Calculated properties

PBEsol gives CuPN2 (I-42d) (+1.6% biaxial strain parallel to (100), zero out-of-plane strain) an energy relative to the unstrained cell of 6.516 meV/atom and a mean in-plane stress, positive in tension of 7.722 GPa.

PBEsol predicts that Sc4Pt2PdNi (R-3m) (at 8 GPa) has a density of states within about 0.2 eV of the Fermi level of 0.665 states/eV per atom.